Computed values

crystal & symmetry & method & result \\
\hline
Sr$_8$P$_5$F & I$\bar{4}$, #82 & r²SCAN+rVV10 & bandgap pressure coefficient α$_P$ 13.4 meV/GPa; calculated hydrostatic deformation potential of the gap (dE_g/dlnV) -0.55 eV; calculated direct band gap deformation potential ∂E$_g$,dir/∂ln V -0.55 eV; K 40.7 GPa \\
Mg3V2Si4O14 & C2/c & r²SCAN+U shifted to the HSE06 gap & zero-frequency electronic refractive index 1.73; high-frequency relative permittivity 3.00; refractive index at a wavelength of 589 nm 1.77; Δn(λ → ∞) 0.101; optical birefringence at 589 nm 0.152; Abbe number 18 \\
SrLa$_3$Au$_4$ & P4/mmm, #123 & DFT (r2SCAN) & plasma frequency 4.73 eV; root mean square (RMS) electron velocity on the Fermi surface 5.36 ×10⁵ m/s; ρ$_{0λ}$ product 12.6 ×10⁻¹⁶ Ω m²; minimum plasma frequency 4.70 eV; largest intraband plasma frequency 4.78 eV; resistivity–mean free path product along the best axis 12.2 ×10⁻¹⁶ Ω m² \\
Hf$_6$CoP$_2$ & P$\bar{6}$2m, #189 & DFT (r2SCAN) & Hf 5d orbital occupancy per atom 3.1; hafnium 5d band centre (filled states only, Fermi level at zero) -2.13 eV; Co 3d orbital occupancy per atom 7.9; cobalt 3d band centre (filled states only, Fermi level at zero) -2.17 eV; P 3p orbital occupancy per atom 3.7; phosphorus 3p band centre (filled states only, Fermi level at zero) -4.16 eV \\
CaMnO(BO$_3$) & Pnma, #62 & r²SCAN+U & volume per atom 10.9 Å³ per atom \\
WRh$_4$Ir$_2$Pt$_2$ & C2/m, #12 & DFT (r2SCAN) & stiffness coefficient c$_{46}$ 0.8 GPa \\
K$_2$PbSeS & P2$_1$/m, #11 & hybrid DFT (HSE06) & calculated bandgap energy 1.74 eV \\
CsNaP3 & Fmmm & r²SCAN+rVV10 & closest P–P contact distance 2.15 Å; Na–P nearest-neighbor distance 3.11 Å; Cs–P nearest-neighbor distance 3.55 Å \\